Mn2CoIr [I-4m2] was studied in DFT (r2SCAN), where its net magnetization equals 0.51 Bohr magnetons per atom. Within DFT (r2SCAN), TiNb<sub>14</sub>In [P4/mmm, tetragonal] is found to have a reflectance at 450 nm of 54 %, a reflectance at 550 nm of 58 %, a reflectance at 633 nm of 66 % and a reflectance at 650 nm of 67 %. Within r2SCAN+U, KTi4Cl11 [P1] is found to have a ⟨q<sub>Bader</sub>⟩(K) of 0.92 e, a ⟨q<sub>Bader</sub>⟩(Ti) of 1.74 e and a ⟨q<sub>Bader</sub>⟩(Cl) of -0.72 e. Within DFT (r2SCAN), AgScO<sub>2</sub> [P6<sub>3</sub>/mmc, hexagonal] is found to have a C11 of 217 GPa, a C12 of 69.4 GPa, a C13 of 84.2 GPa, a C33 of 355 GPa and a C44 of 11.1 GPa.